DFT results

According to r²SCAN, Hf2ZrSb (Cmcm) has a main component Vzz of the EFG tensor at Hf of 4.50 ×10²¹ V/m², a Hf-site field-gradient asymmetry parameter of 0.50, a magnitude of the Hf quadrupole coupling constant of 367 MHz, a highest NQR transition frequency for Hf of 76.5 MHz, a main component Vzz of the EFG tensor at Zr of 6.52 ×10²¹ V/m² and a Zr-site field-gradient asymmetry parameter of 0.83.
At the r²SCAN+rVV10 level, C₁₈H₃₄MgN₄O₁₄ (P1̄, triclinic) shows an energy separation between the two highest valence bands of 0.14 eV.